First-principles data

Within MACE-MPA-0 (machine-learned potential), MnSn4Te5 [I4] is found to have a bulk modulus of 35 GPa.

Within DFT (PBEsol), Ta5Mo [P4/mmm] is found to have a bulk modulus of 219 GPa.